DFT results

Within r²SCAN+rVV10, MnFeSe4 (P2/m, No. 10) is found to have an average Bader charge of Mn of 1.13 e, an average Bader charge of Fe of 0.88 e and an average Bader charge of Se of -0.50 e.

alpha-RbYW2O8 was studied in r2SCAN, where its average Bader charge of Rb equals 0.88 e, its average Bader charge of Y equals 2.33 e, its average Bader charge of W equals 3.08 e and its average Bader charge of O equals -1.17 e.